According to DFT-r2SCAN, TaPt8Cu3 in #12 has a formation energy of -0.35 eV per atom.

According to G0W0@r2SCAN (with r2SCAN's spin-orbit coupling added), alpha-quartz-type GaAsO4 has a calculated least direct gap by G0W0 with spin-orbit coupling of 6.73 eV and a calculated excess of the least direct gap over the band gap by G0W0 with spin-orbit coupling of 0.09 eV.